wurtzite gallium nitride (P63mc), S_N-B_Ga, charge-state-specific ground-state geometry | DD-r²SCAN (remark: not checked against measurements) | charge-state +1 relaxation volume, Fermi level pinned to the valence band edge: 0.1 Å^3 | relaxation volume for q = +1, EF at the CBM: 6.2 Å^3 | slope of defect formation energy vs. (001) biaxial tensile strain, charge state +1, Fermi level at VBM: -48 meV/% | strain derivative of the defect formation energy for uniaxial stress along [100] (tensile strain positive), charge state +1, EF at the VBM, minimum over defect orientations: -38 meV/% | maximum strain derivative of the defect formation energy over orientations, uniaxial tension along [100], charge state +1, Fermi level at the VBM: 28 meV/%
β-silicon carbide, vanadium interstitial, minimum-energy geometry along the jump path | DFT-r2SCAN (remark: a rival form or path lies close; not checked against measurements) | charge-state +2 relaxation volume, Fermi level pinned to the valence band edge: 14.4 Å^3 | relaxation volume for q = +2, EF at the CBM: 13.5 Å^3
alpha-Al2O3 (R-3c), interstitial C, in its lowest form at each charge | DFT-r2SCAN (remark: a doubtful state; not checked against measurements) | charge-state -1 relaxation volume, Fermi level pinned to the valence band edge: 12.8 Å^3 | relaxation volume for q = -1, EF at the CBM: 4.9 Å^3